First-principles data

freestanding (010)-oriented brookite (Pbca) TiO2 film 5 cation layers thick, bare slab, Miller indices for a 9.2 × 5.4 × 5.1 Å cell; LDA on r²SCAN+rVV10 geometries (remark: not checked against measurements; these methods wrongly put other TiO2 phases below rutile); ΔE vs. bulk rutile (P42/mnm) 317.5 meV per cation; excess energy of the underlying bulk polymorph over bulk rutile (P42/mnm) -31.7 meV per cation